Calculated properties

| crystal | space group | system | theory | remark | result |
|---|---|---|---|---|---|
| pair of neutral Cd atoms in vacuum | - | ΔE = E_pair − ΣE_atom, lowest electronic state identified | scalar-relativistic ωB97M-V | not checked against measurements | interaction energy at a separation of 2.4 Å 1.073 eV; interaction energy at a separation of 2.6 Å 0.499 eV; interaction energy at a separation of 2.8 Å 0.214 eV; interaction energy at a separation of 3 Å 0.071 eV |
| the reactant complex of the gas-phase silylation RuF5 + SiH4 → Ru(SiH3)F4 + HF | - | quartet | PBE0-D3(BJ)//ωB97X-D3(BJ) | not checked against measurements | ΔH(298 K) relative to separated reactants -69.1 kJ mol⁻¹ |
| SiH3Cl adsorbed on Si-terminated NiSi2(111) | - | - | detailed balance with unit sticking on optB88-vdW//rev-vdW-DF2 | the same calculation in rev-vdW-DF2 missed its lab check on binding energies | log10 of the desorption rate constant in s⁻¹ at 200 °C 11.6; log10 of the desorption rate constant in s⁻¹ at 300 °C 12.1; log10 of the desorption rate constant in s⁻¹ at 400 °C 12.4 |
| HfF4 surface with (100) orientation | - | reaction HfI2* + F* + HI(g) → HfI3* + HF(g) at a top Hf atom (originally bonded to 6 F), A = 1.52 nm² per surface cell | ωB97M-V//r²SCAN+rVV10 | not checked against measurements; a state may be metastable | reaction energy of ligand uptake 0.95 eV |
| gaseous SnCl3(NHtBu) | - | name: (tert-butylamido)trichlorotin | B2GP-PLYP-D3(BJ)//ωB97X-D3(BJ) | not checked against measurements | IE_v 9.37 eV; VEA 0.58 eV; adiabatic EA 1.90 eV; negative-ion vertical detachment energy 3.28 eV |
| gaseous IrCl2(OH) | - | name: dichloro(hydroxo)iridium | B2GP-PLYP-D3(BJ)//ωB97X-D3(BJ) | not checked against measurements; a ground state's spin is unsure | adiabatic ionization energy 9.00 eV; adiabatic EA 2.84 eV |
| boron at the coincidence-lattice interface of rhodium (111) with the titanium-terminated (111) face of TiN | - | interfacial solute density of one atom per 1.00 nm², 16:13 surface cells in coincidence at 13.9°, TiN side strained by -0.4% and -0.4% | RPBE | the same calculation in r2SCAN missed its lab check; an idealized interface, with no sites tried inside the TiN; the conductor would break within itself first | Rice-Wang change in work of separation per solute atom, solute on the Rh fracture surface (negative if embrittling) 0.04 eV |
| a-InGaZnO4 (cooling rate 270 K/ps) | - | In atom (neighbours O at 2.11, 2.15, 2.18, 2.29 and 2.55 Å; nearest metal In at 2.83 Å; 4.73 Å from the defect) with the most spin in its sphere at an O vacancy holding one H (charge 0; as H on metal; the missing O was bonded to 1 In, 1 Ga and 1 Zn; nearest metals Zn at 1.4 Å, Ga at 2.0 Å, In at 3.0 Å, In at 3.2 Å and Ga at 3.3 Å) | LAK on r²SCAN geometries | a learned potential made the glass; it may ionize in a larger cell; this form is never the stable one in HSE06 | atomic s spin population ρs in the PAW sphere 0.109 electrons; p component of the local spin magnetization in the PAW sphere 0.074 electrons; d spin density integrated over the atom's PAW sphere 0.006 electrons |
| non-polar orthorhombic (Pbcn) HfO2 with Y on 3.12% of the cation sites and Nb on 3.12% of the cation sites | - | stress-free, one quasi-random Hf30YNbO64 cell | DFT-LDA | not checked against measurements | minimum pseudocubic lattice parameter 4.891 angstrom; middle pseudocubic lattice parameter 5.149 angstrom; maximum pseudocubic lattice parameter 5.643 angstrom |
| dissociative electron capture by gaseous YH2(OH) to give YH(OH) + H⁻ | - | - | ωB97M-V//ωB97X-D3(BJ) | not checked against measurements | thermochemical threshold at 0 K 2.33 eV |
| cubic Y2O3 | Ia-3 | Si on O's site | HSE06 hybrid DFT | - | FWHM at room temperature of the luminescence from hole capture by a centre of charge +3 0.60 eV |
| bare W(110) | - | reaction HfCl4 → HfCl3* + Cl* at a full inhibitor layer of (dimethylamino)trimethylsilane (bound by SiMe3(NMe2) → SiC5H14N* + ½ H2; 2.0 per nm²), less one molecule per cell,, 1.48 nm² cell, gas at 10 Pa | transition-state theory on rev-vdW-DF2//r²SCAN+rVV10 | not checked against measurements; with estimated vibrations | Arrhenius activation energy referenced to the adsorbed state at 250 °C 0.29 eV; log10(k/s⁻¹) from the adsorbed state at 250 °C 10.3; log10(k_−1/s⁻¹) for the reverse step at 250 °C 12.0; log10 of the site-normalised forward rate (s⁻¹) at 250 °C, reverse step neglected 4.1 |
| zinc-blende GeSi | - | gallium substitutional on silicon, ordered approximant, net defect charge -1 e, 1×10²⁶ defects/m³, e-ph scattering omitted | HSE06 (partly with r²SCAN force constants) + T-matrix and Boltzmann transport | the same calculation in r2SCAN missed its lab check on dopants that give free carriers; the real, disordered material conducts heat much less well | lattice thermal conductivity reduction at room temperature 44 %; excess thermal resistivity at room temperature 5.9 m K/kW |
| C2 adsorbed on the Hf/N termination of HfN(100) | - | - | RPBE//rev-vdW-DF2 | the same calculation in rev-vdW-DF2 missed its lab check; the program warned about an electronic state | formation energy referenced to gas-phase CH4 and H2 4.20 eV |
| germanium | - | phosphorus–phosphorus complex (P_Ge–P_Ge), most stable geometry for each charge state | r2SCAN meta-GGA | - | relaxation volume ΔV_rel of the 0 charge state -0.1 Å3; biaxial strain coefficient of the formation energy, (001) plane, tensile strain positive, charge state q = 0 1 meV/%; strain sensitivity of the defect formation energy under [110] uniaxial tensile stress, signed minimum over orientations (q = 0) -64 meV/%; strain derivative of the defect formation energy for uniaxial stress along [110] (tensile strain positive), charge state 0, maximum over defect orientations 64 meV/% |
| ruthenium aluminide | Pm-3m, No. 221 | tungsten substitutional on ruthenium | RPBE on r²SCAN geometries | not checked against measurements | E_sol(W), μ_W = E_bulk(W), μ_Ru = E_bulk(Ru) 1.37 eV |
| In-Ga-Zn oxide (amorphous, 1:2:1 metal atomic ratio) | - | In atom (bonded to 6 O; 3.58 Å from the defect) at an O vacancy holding two H (charge 0; as two H on metals; the missing O was bonded to 1 Ga and 3 Zn; nearest metals Zn at 1.7 Å, Zn at 1.9 Å, Zn at 1.9 Å, Ga at 2.4 Å and In at 3.5 Å) | LAK on r²SCAN geometries | such values missed their lab check, which had only other elements; a learned potential made the glass; includes a lasting rearrangement of the glass; the sign means little, as η is near 1 | ¹¹⁵In NMR quadrupolar coupling parameter C_Q 203 MHz |
| ferroelectric orthorhombic hafnia | - | yttrium substitutional on hafnium, spin magnetic moments of 1 and 0 μB in charge states 0 and -1, respectively | r2SCAN meta-GGA | the same atoms are lower as another defect; the host itself traps this carrier about as well; this method missed its lab check | transition level ε(0/-) measured from the VBM 0.02 eV; transition level ε(0/-) measured down from the CBM 4.92 eV |
| gaseous Mo(CO)2 | - | name: dicarbonylmolybdenum | ωB97M-V without VV10//ωB97X-D3(BJ) | a ground state's spin is unsure | total dipole moment 5.92 D |
| Lu-substituted wurtzite GaN (16.7% cation-site substitution) | - | (0001) film, equibiaxial strain 0%, one SQS realization, cell contents Ga40Lu8N48 | r2SCAN meta-GGA | the same calculation in r2SCAN+rVV10 missed its lab check | ε∞,⊥ 5.63; electronic contribution-only relative permittivity ε∞,33, 3 ∥ c 5.77 |
| Al0.25Ga0.75N(0001)–Al2O3 interface structure | - | N atom (bonded to 1 Al at 1.83 Å and 3 Ga at 1.94 to 1.96 Å; 1.1 Å into the Al0.25Ga0.75N from the interface at the N face (000-1) of Al0.25Ga0.75N) in a stack | PBEsol ΔSCF on HSE06 geometries | atoms' shifts narrowly missed their lab check; one small model of the interface; the glass has partly ordered | N 1s BE shift (reference: mean peak position inside the Al0.25Ga0.75N) 0.00 eV; initial-state N 1s CLS (vs. Al0.25Ga0.75N interior average) -0.17 eV; final-state part of the N 1s CLS (vs. Al0.25Ga0.75N interior mean) 0.17 eV |
| aluminum | Fm-3m, No. 225 | interstitial fluorine (F_i) diffusion | r²SCAN+rVV10 + harmonic transition-state theory on rescaled r²SCAN geometries and vibrations | not checked against measurements; most of the impurity would be trapped at vacancies, so a measured diffusivity would be lower | log10 of the diffusion coefficient in m²/s at 100 °C -14.8; log10 of the diffusion coefficient in m²/s at 400 °C -11.3; log10 of the diffusion coefficient in m²/s at 800 °C -9.6; diffusion activation energy Q (from the slope of the Arrhenius plot at 400 °C) 0.60 eV; common logarithm of the diffusion frequency factor D₀ in m²/s at 400 °C -6.8 |
| gas-phase reaction ZrEt4 → ZrHEt3 + C2H4 | - | - | transition-state theory on ωB97M(2)//ωB97M-V | not checked against measurements; the saddle lies below the separated products | log10 of the high-pressure-limit rate constant in s⁻¹ at 200 °C -0.2; log10 of the high-pressure-limit rate constant in s⁻¹ at 300 °C 1.8; log10 of the high-pressure-limit rate constant in s⁻¹ at 400 °C 3.3 |
| a-TiO2 (4.1 OH/nm²) | - | reaction O-H* + RuO4 → O-RuO3(OH)*, supercell area 1.46 nm², p_gas = 10 Pa | transition-state theory on rev-vdW-DF2//r²SCAN+rVV10 | this method missed its lab check on sticking probabilities; one patch of a glass that a learned potential made; the product can fall back, so it assumes a further step that takes 1 s | log10 of the net rate per site in s⁻¹ at 150 °C, for this reaction in the absence of competing ones -18.0; log10 of the net rate per site in s⁻¹ at 250 °C, for this reaction in the absence of competing ones -17.2; log10 of the net rate per site in s⁻¹ at 350 °C, for this reaction in the absence of competing ones -16.6; log10 of the net rate per site in s⁻¹ at 450 °C, for this reaction in the absence of competing ones -16.2 |
| one excess Cu atom in hydrogenated a-SiN at 20 at.% H | - | total charge -1, EF halfway between the band edges, sample mean over cells with the metal at each cell's lowest-energy site | r²SCAN+rVV10 on r²SCAN geometries | not checked against measurements; the glass is a bond-switching model; the guest binds to a flaw of the glass in some cells | E_sol vs. bulk Cu 1.65 eV; formation energy with μ_Cu set to the energy of an isolated Cu atom -2.48 eV |
| gallium nitride | - | manganese substitutional on gallium, most stable geometry for each charge state | DD-r²SCAN | not checked against measurements | relaxation volume ΔV_rel of the 0 charge state 1.6 Å3; biaxial strain coefficient of the formation energy, (001) plane, tensile strain positive, charge state q = 0 -94 meV/%; strain sensitivity of the defect formation energy under [100] uniaxial tensile stress, signed minimum over orientations (q = 0) -32 meV/%; strain derivative of the defect formation energy for uniaxial stress along [100] (tensile strain positive), charge state 0, maximum over defect orientations -32 meV/% |
| copper | Fm-3m, No. 225 | freestanding 0.62-nm-thick (111)-oriented thin film, 3 layers of atoms, upper face decorated with ordered oxygen adatoms (9 nm⁻²), J ∥ [10-1], T = 300 K | PBEsol on rescaled r²SCAN geometries | not checked against measurements; functionals differ widely on its moments | Sharvin conductance per width GSh/W at a Fermi-level offset of -0.2 eV 4.63 G₀/nm; Sharvin conductance per width GSh/W at a Fermi-level offset of -0.1 eV 6.11 G₀/nm; Sharvin conductance per width GSh/W at a Fermi-level offset of +0.1 eV 4.93 G₀/nm; Sharvin conductance per width GSh/W at a Fermi-level offset of +0.2 eV 5.73 G₀/nm |
| gaseous AlCl | - | name: aluminium monochloride | r²SCAN-D4//ωB97X-D3(BJ) | - | adiabatic ionization energy 8.97 eV |
| SiHN(CH3)2* dissociation into N(CH3)2* + SiH* on the silicon-terminated (210) surface of HfSi (b < c < a setting) | - | - | rev-vdW-DF2 | this method missed its lab check | forward activation barrier from the adsorbed reactant 0.94 eV |
| AlN:Sc (45.8 cat%), layered hexagonal structure with the layers fixed flat | - | fully relaxed Al26Sc22N48 supercell, one special quasi-random structure | HSE06 on r²SCAN+rVV10 geometries | this method missed its lab check | calculated Eg (counting any defect levels) 2.4 eV |
| B-Ta2O5 | C2/c | Re on Ta's site | DD-RSH-CAM | spin-orbit coupling matters here, and is left out; less sure for a partly filled d or f shell; a charge may not be stable | transition level ε(+/0) measured from the VBM 3.20 eV; transition level ε(+/0) measured down from the CBM 2.45 eV; transition level ε(0/-) measured from the VBM 3.40 eV; transition level ε(0/-) measured down from the CBM 2.25 eV; transition level ε(-/2-) measured from the VBM 5.05 eV; transition level ε(-/2-) measured down from the CBM 0.60 eV |
| indium phosphide | - | gallium substitutional on indium, 1 × 10²⁰ neutral defects per cubic centimeter | HSE06 (partly with r²SCAN force constants) + T-matrix and Boltzmann transport | the same calculation in r2SCAN missed its lab check | average mass-only phonon-defect scattering rate at 0.5 THz 0.0070 ns⁻¹; average mass-only phonon-defect scattering rate at 1 THz 0.14 ns⁻¹; average mass-only phonon-defect scattering rate at 1.5 THz 1.1 ns⁻¹; average mass-only phonon-defect scattering rate at 2 THz 7.1 ns⁻¹; average mass-only phonon-defect scattering rate at 3 THz 42 ns⁻¹ |